Calculated properties

Crystal  Space group  Functional  Remark  ΔE_f [eV atom⁻¹]  lab value
Laves phase RbBi2  -  r2SCAN meta-GGA  doubtful: it includes the strain energy of another functional's geometry  -0.3  -
SiO2  Ima2  revPBE  doubtful: it includes the strain energy of another functional's geometry  -2.7  SiO2 (cristobalite): formation enthalpy -909.5 kJ/mol (298 K, marked uncertain)
ScNbS4  P-6m2, No. 187  PBE+D3(BJ)  -  -1.2  -
WTeO6  P4/mmm, No. 123  GGA-PBE  doubtful: it includes the strain energy of another functional's geometry  -1.4  -
BiTaBr8  P2/m, No. 10  r2SCAN+D3(BJ)-ATM  -  -1.1  -
Sn2BiTaO6  R-3, No. 148  DFT-LDA  -  -2.1  -
GeSiO4  C2, No. 5  revPBE  doubtful: it includes the strain energy of another functional's geometry  -2.1  -
Si5GeP8  Cc  GGA-PBEsol  doubtful: it includes the strain energy of another functional's geometry  0.0  -
Pb2CoZnS4  P4/mmm, No. 123  GGA-PBEsol  -  -0.2  -
CdSnW2O8  P2  GGA-PBE  -  -1.9  -
SnGeSi2O8  Imm2, No. 44  GGA-PBEsol  -  -2.2  -
Bi2InSbTe6  R3m, No. 160  PBE+D3(BJ)  -  -0.2  -
chromium(II,III) fluoride  C2/c, No. 15  DFT-LDA  -  -2.5  -
CoMo  P-6m2, No. 187  GGA-PBE  -  0.2  -
RuCoIrSi6  Imm2, No. 44  LAK  doubtful: it includes the strain energy of another functional's geometry  -0.3  -
iron digermanide  Fmmm, No. 69  MACE-MPA-0 (machine-learned potential)  -  0.0  -